Calculated properties

Bi1 Ga1 Ge2 S5 (P3m1, #156); rev-vdW-DF2; hole mass (harmonic mean over directions) 0.505 m_e
Ga1 In1 S1 Se1, nanosheet, biaxial in-plane strain ε = +1%; DFT (LDA); hole mass (harmonic mean over directions) 0.278 m_e; energy relative to the unstrained cell 1.631 meV/atom; mean in-plane stress, positive in tension 0.822 N/m
Cu1 In1 O8 W2 (P2, #3), +1% uniaxial strain parallel to [001]; DFT-PBEsol (remark: doubtful); hole mass (harmonic mean over directions) 2.696 m_e; uniaxial stress, positive in tension 1.656 GPa
CdZnS2 (P3m1), +2% uniaxial strain along [11-20]; DFT-PBEsol; hole mass (harmonic mean over directions) 0.363 m_e
Al2 As6 In5 P1 (Imm2, #44); DFT-PBE; hole mass (harmonic mean over directions) 0.070 m_e
Al2 O6 Sr1 Zr1 (I-42m, #121); DFT-PBEsol; hole mass (harmonic mean over directions) 0.983 m_e
As2 O7 W1 (P21/c, #14), +2.4% biaxial strain parallel to (010); DFT-PBEsol (remark: doubtful); hole mass (harmonic mean over directions) 2.959 m_e
Cd2Zr2P3Cl3 (C2/m), on the lattice of Cd2Ti2P3Cl3; PBE+D3(BJ) (remark: doubtful); hole mass (harmonic mean over directions) 0.588 m_e